r2SCAN run on orthorhombic As2CoFe [Pmc2_1, #26] finished: theoretical electronic band gap = 0.00 eV
r2SCAN+rVV10 run on TlS [P-62m] finished: volumetric mass density = 6.81 g cm⁻³, energy relative to the most stable decomposition products = 58 meV atom⁻¹, atomisation energy per atom = 2.99 eV atom⁻¹ [expt.: TlS (tetragonal, I4/mcm): density 7.62 g/cm³]